Computed values

HSE06-D3(BJ)//r2SCAN+rVV10 run on amorphous SiO2 surface with an OH density of 4.1 nm⁻², reaction O-[C3H9Si]* + Cu(hfac)2 → O-Cu(hfac)* + [C3H9Si]hfac (Cu(hfac)2 = bis(hexafluoroacetylacetonato)copper) at a full inhibitor layer of (dimethylamino)trimethylsilane (bound by SiMe3(NMe2) + H* → SiC3H9* + C2H7N; 2.8 per nm²), less one molecule per cell,, 1.45 nm² of surface per supercell (remark: not checked against measurements; from a constrained structure, not a true saddle; one patch of a glass that a learned potential made; the slab has a lower form) finished: transition-state energy relative to the separated reactants = 1.59 eV, Ea from the adsorbed state = 2.48 eV
transition-state theory on rev-vdW-DF2//r2SCAN+rVV10 run on amorphous RuO2 film on Ru(0001) bearing 3.8 OH/nm² (model of the native oxide on Ru), bis(cyclopentadienyl)cobalt adsorbed, 1.57 nm² periodic slab, gas held at 10 Pa (remark: not checked against measurements; crowded by its periodic images; its electronic state is in doubt; one patch of a glass that a learned potential made; the adsorbed molecule is an ion) finished: log₁₀ of the equilibrium fractional surface coverage of the undissociated molecule at 250 °C, reactions excluded = 0.0
r2SCAN+rVV10 run on fluorine-terminated TiN(111) with fluorine on every site that the next nitrogen layer would occupy, reaction Ru(dmbd)(CO)3 → Ru(dmbd)(CO)2* + CO (Ru(dmbd)(CO)3 = tricarbonyl(2,3-dimethylbutadiene)ruthenium), 0.93 nm² of surface per supercell (remark: this method missed its lab check on barriers; a higher saddle may lie on the way) finished: Ea from the adsorbed state = 1.75 eV, transition-state energy relative to the separated reactants = 1.16 eV
transition-state theory on HSE06-D3(BJ)//r2SCAN+rVV10 run on H/4H-SiC(0001) (one H on every first-layer Si), tetrakis(ethylmethylamido)hafnium adsorbed, 1.56 nm² periodic slab, gas held at 10 Pa (remark: not checked against measurements; on the hexagonally stacked one of this polytype's two terraces) finished: log₁₀ of the equilibrium fractional surface coverage of the undissociated molecule at 250 °C, reactions excluded = -7.6
HSE06-D3(BJ)//r2SCAN+rVV10 run on amorphous MoO3 with 4.1 OH per nm² (a model of molybdenum's native oxide), reaction O-H* + MoCl5 → O-MoCl4* + HCl at a full inhibitor layer of bis(dimethylamino)dimethylsilane (bound by SiMe2(NMe2)2 + H* → SiC4H12N* + C2H7N; 2.0 per nm²), less one molecule per cell,, 1.46 nm² cell (remark: not checked against measurements; one patch of a glass that a learned potential made; the reference layer relaxed to a lower form) finished: ΔEr for forming the adsorbed products from the non-interacting reactants = -1.50 eV, overall energy change of reaction from isolated reactants to isolated products = -1.12 eV
optB88-vdW//r2SCAN+rVV10 run on Ru(0001) (clean surface), reaction HfCl4 → HfCl3* + Cl* at a full inhibitor layer of imidazole (bound by imidazole → C3H3N2* + ½ H2; 4.4 per nm²), 1.57 nm² of surface per supercell (remark: not checked against measurements; the inhibitors move aside, over an unknown barrier) finished: ΔEr for forming the adsorbed products from the non-interacting reactants = -1.46 eV
rev-vdW-DF2//r2SCAN+rVV10 run on Cu(111) (clean surface), reaction Ru(chd)(CO)3 → Ru(chd)(CO)2* + CO* (Ru(chd)(CO)3 = tricarbonyl(1,3-cyclohexadiene)ruthenium) at a full inhibitor layer of acetic acid (bound by AcOH → C2H3O2* + ½ H2; 6.7 per nm²), less one molecule per cell,, 1.48 nm² of surface per supercell (remark: not checked against measurements) finished: ΔEr for forming the adsorbed products from the non-interacting reactants = 0.55 eV
transition-state theory on optB88-vdW//r2SCAN+rVV10 run on W(110) (clean surface), tris(methylcyclopentadienyl)yttrium adsorbed on a full inhibitor layer of aniline (bound by aniline → C6H6N* + ½ H2; 2.7 per nm²), less one molecule per cell,, 1.48 nm² of surface per supercell (remark: not checked against measurements; with estimated vibrations) finished: activation energy of non-dissociative desorption at 250 °C (Arrhenius) = 1.58 eV, log10 k_des (k_des in s⁻¹) for desorption of the intact molecule at 150 °C = 1.0, log10 k_des (k_des in s⁻¹) for desorption of the intact molecule at 250 °C = 4.6, log10 k_des (k_des in s⁻¹) for desorption of the intact molecule at 350 °C = 7.1
r2SCAN+rVV10 run on amorphous HfO2 with 6.7 OH per nm², reaction O-H* + Hf(NO3)4 → O-Hf(NO3)3* + HNO3 at a full inhibitor layer of butanethiol (bound by BuSH + OH* → C4H9S* + H2O; 3.3 per nm²), less one molecule per cell,, 1.19 nm² cell (remark: an unconfirmed saddle; one patch of a glass that a learned potential made) finished: transition-state H-O distance of the reacting pairs, shorter of the two = 0.98 Å, longer forming-or-breaking H-O distance at the TS = 1.96 Å, reacting hafnium–oxygen distance at the transition state, shortest of 3 = 2.10 Å, largest of 3 reacting Hf–O interatomic distances at the saddle point = 2.90 Å
optB88-vdW//r2SCAN+rVV10 run on bare Mo(110), reaction Si(OH)(OtBu)3 → Si(OtBu)3* + OH* (Si(OH)(OtBu)3 = tris(tert-butoxy)(hydroxy)silane) at a full inhibitor layer of butanethiol (bound by BuSH → C4H9S* + ½ H2; 5.9 per nm²), less one molecule per cell,, 1.54 nm² cell (remark: not checked against measurements; a structure isn't fully relaxed; a surface atom is drawn up, over an unknown barrier; from a constrained structure, not a true saddle) finished: transition-state energy relative to the separated reactants = 6.50 eV, Ea from the adsorbed state = 7.54 eV, ΔE‡ shift of the TS level by the inhibitor (inhibited − uninhibited, best site on each) = 8.21 eV
optB88-vdW//r2SCAN+rVV10 run on Si(100)-(2×1), with one H on each dimer atom, carrying the product of Mo(PhEt)2 → Mo(PhEt)* + PhEt (with further changes of bonds), reaction MoH2(PhEt)* + H2 → MoH2(H2)* + PhEt, 1.18 nm² cell (remark: not checked against measurements; the precursor's own reaction is doubtful) finished: ΔEr for non-interacting reactants going to non-interacting products, with the surface annealed = 2.47 eV
rev-vdW-DF2//r2SCAN+rVV10 run on amorphous WO3 with 4.1 OH per nm² (a model of tungsten's native oxide), carrying the product of O-H* + MoCl5 → O-MoCl4* + HCl, H2 adsorbed, 1.46 nm² cell (remark: not checked against measurements; one patch of a glass that a learned potential made; the precursor's own reaction is doubtful) finished: ΔE_ads for the molecularly adsorbed state (negative = stable) = -0.03 eV